Task: estimate the r²SCAN result for C_Si near the interface of SiO₂ with the polar (0001) and (000-1) faces of 4H-SiC (Si-face (0001) 4H-SiC under study at interface 1 with SiO₂, defect depth 3.2 Å in the 4H-SiC) (remark: one site in one model; shallow levels aren't counted).
Answer: energetically favoured defect charge q throughout the energy gap of 4H-SiC 0.00 e